Calculated properties

antipolar orthorhombic (Pbca) ZrO2 with uncompensated vacancies on 1.56% of the O sites (clamped to the polar phase's (001) plane at +2% biaxial strain, in its own lowest orientation, Zr32O63 cell) was studied in LDA (remark: not checked against measurements), where its calculated band gap (counting any defect levels) equals 1.13 eV.
polar orthorhombic (Pca21) HfO2 with Gd on 6.25% of the cation sites and compensating vacancies on 1.56% of the O sites ((001) film at -3% biaxial strain, one quasi-random Hf30Gd2O63 cell, lowest unconstrained path found for polarization reversal in 32 formula units) was studied in HSE06 on r²SCAN+rVV10 geometries (remark: 4f levels left out), where its calculated band gap (at the transition state) equals 4.96 eV.
Within HSE06 on r²SCAN+rVV10 geometries, oxygen-deficient, strontium-doped HfO2 in the polar Pca21 structure (compensating vacancies on 3.12% of O sites, dopants on 6.25% of cation sites and filling adjacent cation layers one by one along the c axis) (σ = 0, Hf30Sr2O62 supercell) (remark: not checked against measurements) is found to have a calculated band gap (counting any defect levels) of 5.47 eV.
Hf0.5Zr0.5O2:Sr,Ta (3.12 and 6.25 cat%, respectively) in the monoclinic P21/c phase (fully relaxed Zr15Hf14Ta2SrO64 supercell, one special quasi-random structure) was studied in HSE06 on r²SCAN+rVV10 geometries (remark: not checked against measurements), where its calculated band gap (counting any defect levels) equals 5.23 eV.
wurtzite-type AlN with indium substituted on 8.33% and lutetium on 8.33% of the cation sites (fully relaxed Al40In4Lu4N48 supercell, one special quasi-random structure) was studied in HSE06 on r²SCAN+rVV10 geometries (remark: this method missed its lab check), where its calculated band gap (counting any defect levels) equals 4.50 eV.
tetragonal (P42/nmc) ZrO2 doped with 12.5 at.% Ti (cation basis) (in-plane cell vectors of the polar phase's (001) plane scaled by 0% biaxial strain, own orientation of lowest energy, one special quasi-random Zr28Ti4O64 cell) was studied in HSE06 on r²SCAN+rVV10 geometries (remark: not checked against measurements), where its calculated band gap (counting any defect levels) equals 4.89 eV.
Within HSE06 on r²SCAN+rVV10 geometries, polar orthorhombic (Pca21) ZrO2 with La on 6.25% of the cation sites and compensating vacancies on 1.56% of the O sites ((001) layer under equibiaxial strain of +3%, one Zr30La2O63 special quasi-random cell, domain-wall-free switching through Pbcm with oxygen displaced across the cation layers) is found to have a calculated band gap (at the transition state) of 4.42 eV.
Within GGA-PBEsol, B3-type Al0.75Sc0.25N with cation-site occupancies of 8.33% Mg and 8.33% Zr (fully relaxed Al28Sc12Zr4Mg4N48 supercell, one special quasi-random structure) (remark: the same calculation in HSE06 missed its lab check) is found to have a calculated band gap (counting any defect levels) of 2.14 eV.
a 4-layer stack of GaS in AbbA BccB CbbC BaaB stacking (sites lettered from the bottom, anions in capitals) was studied in r²SCAN+rVV10 (remark: not checked against measurements), where its calculated band gap equals 2.07 eV.
polar orthorhombic (Pca21) ZrO2 with N on 3.12% of the anion sites and F on 3.12% of the anion sites (stress-free, Zr32O60N2F2 cell, uniform polarization reversal with oxygen crossing the cation planes, through Pbcm) was studied in HSE06 on r²SCAN+rVV10 geometries, where its calculated band gap (at the transition state) equals 5.05 eV.
wurtzite-phase bulk Al0.86B0.14N (ordered alloy with zigzag chains of the rarer cation, stress-free) was studied in TASK on r²SCAN+rVV10 geometries (remark: not checked against measurements), where its calculated band gap equals 6.17 eV.
single-layer ZrS2 stacked on polar single-layer CuGaP2Se6 (√3×√3/1×1 supercell, twist angle 30°, polar layer strained to match, its polarization pointing toward ZrS2, which is on its Cu side) was studied in rev-vdW-DF2 (remark: not checked against measurements), where its calculated band gap equals 0.25 eV.